Simulation summary

compound  space group  system  functional  remark  harmonic ¹⁴N → ¹⁵N isotope shift for the defect N atom [cm⁻¹]  change in harmonic vibrational frequency on ¹⁸O labelling of one ¹⁶O lying 1.38 Å from the N of the defect [cm⁻¹]
HfZrO4  No. 7  N atom occupying an O lattice site complexed with an Y atom occupying a Zr lattice site (NO–YZr), polar orthorhombic phase, Hf and Zr in alternate (001) planes, charge +1, at a 3-fold site of O, C1 symmetry, local vibrational mode: the only one, mainly a stretch of O-N  DFT (r2SCAN)  its lab check passed, but had no case like this  -19.7  -25.3